Computed values

Task: estimate the PBEsol result for a neutral Ga vacancy defect (Vac_Ga) in ordered Ga₀.₂₅In₀.₇₅N [P4̄3m] (32-atom supercell).
Answer: calculated HOMO-LUMO gap 0.109 eV

Task: estimate the HSE06@PBE result for a substitutional N impurity at the O site (N_O) (site 2 of 4) in NaK₅Sb₂O₈ [P2] (x_N = 6.25%).
Answer: calculated HOMO-LUMO gap 2.716 eV, net magnetic moment of the simulation cell (spin only) 1 Bohr magnetons and largest local spin magnetic moment μ_spin 0.295 Bohr magnetons

Task: estimate the LDA result for a substitutional C impurity at the N site (C_N) (site 1 of 6) in AlIn₂N₃ [P3m1] (x_C = 16.7%).
Answer: calculated HOMO-LUMO gap 0.000 eV

Task: estimate the LDA result for ordered AlP₀.₅Sb₀.₅ [P3m1].
Answer: calculated HOMO-LUMO gap 0.193 eV

Task: estimate the r²SCAN result for ordered GaAs₀.₈Sb₀.₂ [Cm].
Answer: calculated HOMO-LUMO gap 0.049 eV

Q: What does PBE give for a neutral P-on-As antisite (P_As) (site 2 of 5) in In₆PAs₅ [P3m1] (36-atom supercell)?
A: The calculated HOMO-LUMO gap is 0.000 eV.

Task: estimate the PBE result for In4PAs2Sb [Pmm2].
Answer: calculated HOMO-LUMO gap 0.000 eV

Task: estimate the r²SCAN result for a neutral Sn vacancy defect (Vac_Sn) in ordered Si₀.₇₅Sn₀.₂₅ [P4̄m2] (+1.6% biaxial strain in the (001) plane, 32-atom supercell).
Answer: calculated HOMO-LUMO gap 0.000 eV

Q: What does PBE0 give for a neutral Al vacancy defect (Vac_Al) (site 2 of 3) in ordered In₀.₂₅Al₀.₇₅N [Cm] (32-atom supercell)?
A: The calculated HOMO-LUMO gap is 1.506 eV and the largest local spin magnetic moment μ_spin is 0.535 Bohr magnetons.

Q: What does LDA give for a substitutional Cl impurity at the Se site (Cl_Se) (site 8 of 8) in ordered In₀.₁₂₅Ga₀.₈₇₅Se [Pm] (x_Cl = 12.5%)?
A: The calculated HOMO-LUMO gap is 0.000 eV.

Q: What does LDA give for a substitutional vanadium impurity at the Hf site (next to 3 S and 3 Se) in ZrHf₂S₅Se [P3m1] (x_V = 12.5%)?
A: The calculated HOMO-LUMO gap is 0.000 eV.

Task: estimate the PBEsol result for a neutral Li interstitial in Ge2Si5C [I-4] (32-atom cell).
Answer: calculated HOMO-LUMO gap 0.000 eV

Q: What does RPBE give for a substitutional Al impurity at the Sn site (Al_Sn) in SnZnO₃ [P2/c] (x_Al = 12.5%) (remark: doubtful: the moment doesn't fit the electron count, so bands are partly filled on this k-mesh)?
A: The calculated HOMO-LUMO gap is 0.000 eV.

Task: estimate the PBE+D3(BJ) result for a neutral Te-on-Zn antisite (Te_Zn) (site 3 of 3) in ordered Hg₀.₅Zn₀.₅Te [P3m1] (36-atom supercell).
Answer: calculated HOMO-LUMO gap 0.000 eV

Task: estimate the vdW-DF-cx result for a substitutional Sb impurity at the S site (Sb_S) (site 5 of 5) in Hf₃S₅Se [P3m1] (on 1 of 20 sublattice sites) (remark: doubtful: the moment doesn't fit the electron count, so bands are partly filled on this k-mesh).
Answer: calculated HOMO-LUMO gap 0.000 eV

Task: estimate the r2SCAN+D3(BJ) result for a substitutional P impurity at the S site (P_S) (site 1 of 4) in ordered Ti₀.₅Zr₀.₅S₂ [P3̄m1] (x_P = 12.5%).
Answer: calculated HOMO-LUMO gap 0.000 eV

Q: What does PBEsol give for Ge substituting for Sb in Bi3Sb [R3m] (under +1.5% of biaxial strain in the (0001) plane, 14.3% Ge)?
A: The calculated HOMO-LUMO gap is 0.000 eV.

Task: estimate the PBEsol+D3(BJ) result for Sn₅SiGe₆ [P3m1].
Answer: calculated HOMO-LUMO gap 0.000 eV

Q: What does HSE06 give for a neutral Hf vacancy in HfTiO4 [Pmn21] (24-atom cell)?
A: The calculated HOMO-LUMO gap is 2.399 eV, the net magnetic moment of the simulation cell (spin only) is 4 Bohr magnetons and the largest local spin magnetic moment μ_spin is 0.917 Bohr magnetons.

Q: What does LDA give for substitutional N (N_C) in a sheet of C (on 1 of 32 sublattice sites)?
A: The calculated HOMO-LUMO gap is 0.000 eV.

Task: estimate the PBE+D3(BJ) result for GaIn₂N₃ [Cm].
Answer: calculated HOMO-LUMO gap 0.187 eV

Q: What does PBEsol give for a substitutional Bi impurity at the Se site (Bi_Se) (site 4 of 7) in a sheet of ordered PtSe₁.₇₅Te₀.₂₅ (on 1 of 14 sublattice sites)?
A: The calculated HOMO-LUMO gap is 0.000 eV.

Task: estimate the LDA result for Fe substituting for Mn in 2-MnP4 [P-1] (16.7% Fe).
Answer: calculated HOMO-LUMO gap 0.127 eV

Q: What does HSE06 give for a substitutional P impurity at the Se site (P_Se) in MoSSe [P6̄m2] (on 1 of 8 sublattice sites)?
A: The calculated HOMO-LUMO gap is 0.000 eV.

Q: What does LDA give for a substitutional O impurity at the N site (O_N) (site 3 of 3) in ordered Sc₀.₈Al₀.₂N [R3̄m] (on 1 of 20 sublattice sites)?
A: The calculated HOMO-LUMO gap is 0.000 eV.

Q: What does PBE+D3(BJ) give for a neutral Se vacancy defect (Vac_Se) (site 6 of 6) in MoWSe₃Te [P3m1] (36-atom supercell)?
A: The calculated HOMO-LUMO gap is 0.000 eV.

Task: estimate the rev-vdW-DF2 result for a substitutional Fe impurity at the W site (Fe_W) (site 1 of 4) in ordered WSe₀.₂₅Te₁.₇₅ [Pm] (on 1 of 8 sublattice sites).
Answer: calculated HOMO-LUMO gap 0.000 eV

Q: What does LDA give for ordered InAs₀.₈Sb₀.₂ [R3m]?
A: The calculated HOMO-LUMO gap is 0.000 eV.

Q: What does PBE+D3(BJ) give for a substitutional Cd impurity at the In site (Cd_In) in AlGaInAs₃ [P3m1] (on 1 of 4 sublattice sites)?
A: The calculated HOMO-LUMO gap is 0.000 eV.

Task: estimate the r²SCAN result for a neutral Sn vacancy in SnSi2 [Cm] (30-atom cell).
Answer: calculated HOMO-LUMO gap 0.000 eV

Q: What does PBE give for Zn₂HgSeTe₂ [P3m1]?
A: The calculated HOMO-LUMO gap is 0.000 eV.

Task: estimate the LDA result for a substitutional Li impurity at the Pb site (Li_Pb) (site 2 of 2) in SnPb₄S₅ [Immm] (x_Li = 25%).
Answer: calculated HOMO-LUMO gap 0.000 eV